First-principles data

1. Co2FeAl [Fm-3m, #225], manganese on the iron site, 1 in 8: DFT-PBEsol ΔE_sub -0.06 eV
2. SrCu2Sb2 (100) surface [P4/nmm, #129], 4.5 Å film: PET-OMat-S (machine-learned potential) surface energy 0.49 J m-2